Calculations on LaRhGa3 [I4mm] with PBEsol yield a minimum optical phonon frequency ω$_{min}$ at the Γ point (imaginary modes negative) of 66.81 cm^-1.
Calculations on AsIn$_4$NP$_2$ [R3m, rhombohedral] with PBEsol yield a minimum optical phonon frequency ω$_{min}$ at the Γ point (imaginary modes negative) of 35.13 cm^-1.
Calculations on LaLiSSe$_2$Sr [Cmcm, orthorhombic] with PET-OMAD-S (machine-learned potential) yield a minimum optical phonon frequency ω$_{min}$ at the Γ point (imaginary modes negative) of 47.21 cm^-1.
Calculations on the lanthanum tantalum carbide LaTaC$_2$ [R$\bar{3}$m, rhombohedral] with PET-OMat-S (machine-learned potential) yield a minimum optical phonon frequency ω$_{min}$ at the Γ point (imaginary modes negative) of 97.38 cm^-1.